Calculations on monoclinic Mg$_{2}$HgO$_{3}$ in Cm with PBE yield a density of 5.909 g/cm³, a mean distance to the nearest neighbour of 2.020 Å, a lattice constant a of 12.13 Å, a lattice constant b of 3.398 Å, a lattice constant c of 8.350 Å and a β of the conventional cell of 104.0 °.